the (11-20) ilmenite-type LiTaO3 surface (space group #148) (10.5 Å film) was studied in PET-OMat-S (machine-learned potential), where its surface energy γ equals 0.92 J m⁻².

A neutral H interstitial defect in rutile TiO2 (24-atom cell, O-rich) was studied in DFT-LDA (remark: doubtful: it includes the strain energy of another functional's geometry), where its E_f equals -0.28 eV.

CdTeMoO6 (space group P-421m) was studied in HSE06@PBE, where its calculated E_g^dir equals 4.782 eV. In the lab, CdTeMoO6 (P-421m) shows a band gap of 3.59 eV (tetragonal).

Within DFT (PBE), a neutral O vacancy (next to 2 Mg and 4 Ni) in MgNiO2 (space group C2/m) (24-atom cell) (remark: doubtful) is found to have a M_tot per cell of 4 μ_B and a largest local magnetic moment (spin contribution) of 1.434 μ_B.